{"formula": "a-Zr-Sc-O (cation ratio Zr:Sc = 82:18)", "xc": "DFT-r2SCAN", "remark": "a learned potential made the glass", "static dielectric constant": 22.7}
{"formula": "amorphous tin gallium zinc oxide (Sn0.34Ga0.33Zn0.33O1.505)", "xc": "DFT-r2SCAN", "remark": "a learned potential made the glass", "static dielectric constant": 14.5}
{"formula": "amorphous Sn79Zn11Al10 oxide", "xc": "DFT-r2SCAN", "remark": "a learned potential made the glass", "static dielectric constant": 13.4}
{"formula": "amorphous hafnium aluminum lanthanum oxide (Hf0.39Al0.31La0.3O1.695)", "xc": "DFT-r2SCAN", "remark": "a learned potential made the glass", "static dielectric constant": 18.3}
{"formula": "amorphous lanthanum tantalum titanium oxide (La0.51Ta0.28Ti0.21O1.885)", "xc": "DFT-r2SCAN", "remark": "a learned potential made the glass", "static dielectric constant": 21.1}
{"formula": "amorphous Ge20Se80", "xc": "DFT-r2SCAN", "remark": "a learned potential made the glass", "static dielectric constant": 7.44}
{"formula": "amorphous As26Ge22Se52", "xc": "DFT-r2SCAN", "remark": "a learned potential made the glass", "static dielectric constant": 10.9}
{"formula": "a-Si32.9Sr3.7O51.4N12.1", "xc": "DFT-r2SCAN", "remark": "a learned potential made the glass", "static dielectric constant": 6.13}